DFT results

* Al2Ga2P3As in Pm, -0.8% uniaxial strain along [100]: DFT-LDA cell volume per atom 20.5 A^3/atom
* Sn2VS6 in P-3m1, No. 164, [0001] axis strained uniaxially by +3%: HSE06 hybrid DFT magnetic moment 0.11 μB/atom